Computed values

Crystal & Space group & Case & Theory & Remark & Result \\
\hline
entrance-channel complex of the gas-phase RhH(PF$_3$)$_4$ + Cl → Rh(PF$_3$)$_4$ + HCl abstraction & - & doublet state & PBE0-D3(BJ)//ωB97X-D3(BJ) & not checked against measurements & enthalpy at 298 K relative to the separated reactants -122.0 kJ/mol \\
amorphous Ga-Zn oxide (Ga:Zn = 1:2) & - & O atom (bonded to 1 Ga and 2 Zn at 1.84 to 2.03 Å), defect-free, quenched sample 6 & r2SCAN with semicore states & such values missed their lab check; a learned potential made the glass & quadrupole coupling C_Q of ¹⁷O 3.96 MHz \\
cubic Sc$_2$O$_3$ & - & Ba dopant on a Sc site (BaSc), site 8a, first coordination shell 6 × O, average site–O distance 2.12 Å & DD-RSH-CAM & the host's gap may be too wide; this method missed its lab check & transition level above valence band (+3/+1) 0.81 eV; transition level below conduction band (+3/+1) 6.47 eV; transition level above valence band (+1/-1) 2.08 eV; transition level below conduction band (+1/-1) 5.20 eV \\
indium zinc oxide (amorphous, 1 In per 3 Zn) & - & Zn atom (bonded to 4 O at 1.90 to 2.03 Å), defect-free quenched configuration #6 & LAK on r2SCAN geometries & such values missed their lab check; a learned potential made the glass & quadrupole coupling C_Q of ⁶⁷Zn 26.7 MHz \\
short-circuited SrNbO$_3$(001)/wurtzite GaN(0001)/SrNbO$_3$(001) capacitor with SrO-terminated electrodes & - & 8 cation planes thick, cubic perovskite SrNbO3 strained to fit the film, abrupt single-domain model, planes counted from the interface that the polarization points away from & r2SCAN+rVV10 & not checked against measurements; an electrode reconstructed & density of states at the Fermi level in cation plane 7 0.0052 per eV per cation; density of states at the Fermi level in cation plane 8 0.015 per eV per cation \\
Al(EtCp)Cl adsorbed on Al-terminated Ni2Al3(10-11) & - & - & rev-vdW-DF2 & - & work function change on adsorption (one adsorbate per 1.21 nm²) 0.11 eV; highest harmonic wavenumber of the adsorbate 3065 cm-1 \\
bare Cu(111) & - & surface Cu atom (bonded to H and 9 Cu, and to Al of the adsorbate; 0.1 Å above the adsorbate-free surface's top heavy atom) beside the adsorbed product of the step AlHMe2 → AlMe2* + H*, coverage 1.14 per nm² & PBEsol ΔSCF on r2SCAN+rVV10 geometries & its lab check passed, but had no case like this; the product may have lower forms & core-level Cu 2p3/2 binding energy (from the Fermi level, calibrated to one measured line) 933.02 eV; core-level Cu 2p3/2 binding-energy shift (relative to the substrate's own line) 0.21 eV \\
TiSi & Pnma & Be solute, chemical-potential range limited by precipitation of the pure elements or by vacancies forming spontaneously, without other compounds as competing phases & PBEsol on r2SCAN geometries & not checked against measurements & equilibrium activation energy of diffusion as an interstitial, from its most stable site (Ti-rich) 4.88 eV; equilibrium activation energy of diffusion as an interstitial, from its most stable site (Si-rich) 3.17 eV \\
silicon (100) surface in the 2×1 reconstruction with one fluorine atom bonded to each dimer atom & - & surface Si atom (bonded to 3 Si, and to N of the adsorbate; 1.4 Å below the adsorbate-free surface's top heavy atom) beside reacted Ta(NMe2)5 (split into C8H24FN4Ta (with F from the slab, with no bond to the surface) and C2H6N (on Si)), adsorbed at an areal density of 0.85/nm² & HSE06 ΔSCF on r2SCAN+rVV10 geometries & its lab check passed, but had no case like this; other products may be lower; less sure, as electrons probably drifted into a level that the hole pulls down & core-level Si 2p3/2 binding energy (from the vacuum level of the adsorbate-free surface, calibrated to one measured line) 106.35 eV; core-level Si 2p3/2 binding-energy shift (relative to the substrate's own line) 0.63 eV \\
reactant complex of the gas-phase reaction Ru(cyclo[CHCHCHCHN])(EtCp) + Si(OH)3(Si(OH)3) → Ru(cyclo[CHCHCHCHN])(Si(OH)3) + Si(OH)3(cyclo[C(CH2CH3)CHCHCHCH]) & - & singlet; second reactant: a molecular model of an oxygen vacancy, which is an Si-Si bond; surface modeled: silica & PBE0-D3(BJ)//ωB97X-D3(BJ) & not checked against measurements & enthalpy at 298 K relative to the separated reactants -55.8 kJ/mol \\
OH on S's site in free-standing monolayer MoSSe (Janus 2H) & - & - & r2SCAN+rVV10 & not checked against measurements & formation energy when neutral (from O2 gas, H2 gas and α-S) -0.40 eV \\
substitutional Nb at the Si site 2.6 Å below the Si/Ti-terminated Ti$_5$Si$_3$(0001) surface & - & - & r2SCAN+rVV10 on rescaled rev-vdW-DF2 geometries & the same calculation in rev-vdW-DF2 missed its lab check on pure metals; the slab may have a lower magnetic state & substitution energy (Nb taken from solid Nb, Si returned to solid Si) 3.24 eV; segregation energy (from the like site 5.1 Å deep, negative if this site is favored) -0.33 eV \\